Computed values

amorphous InGaZnO4, In atom (neighbours O at 2.08, 2.12, 2.15 and 2.16 Å; nearest metal Zn at 3.12 Å; 2.91 Å from the defect) with the most spin in its sphere at an O vacancy holding one H (charge 0; as H on metal; the missing O was bonded to 3 In; nearest metals In at 2.0 Å, In at 2.2 Å, In at 2.3 Å, Zn at 3.1 Å and In at 3.1 Å) by HSE06 on r2SCAN geometries (remark: a learned potential made the glass; the structure isn't a minimum in HSE06; it may ionize in a larger cell; this form is never the stable one in HSE06) => atomic s spin population ρs in the PAW sphere 0.090 electrons, p spin population ρp inside the atom's PAW sphere 0.064 electrons, d component of the site-projected spin magnetisation (PAW sphere) 0.009 electrons